{"formula": "glassy tantalum bismuth oxide (Ta0.52Bi0.48O2.02)", "xc": "r²SCAN+rVV10", "remark": "a learned potential made the glass", "density [g/cm³]": 8.232, "Young's modulus [GPa]": 66.3, "mean coordination of the cations": 5.60, "mean bond length [Å]": 2.132, "formation energy [eV/atom]": -2.38}